{"compound": "MgPd5Au2", "space_group": "Pbam", "system": "197Au Mössbauer spectrum", "method": "r2SCAN", "quadrupole splitting (Au) [mm/s]": -0.59, "field gradient Vzz (Au) [×10²¹ V/m²]": -5.50, "field gradient's asymmetry (Au)": 0.20}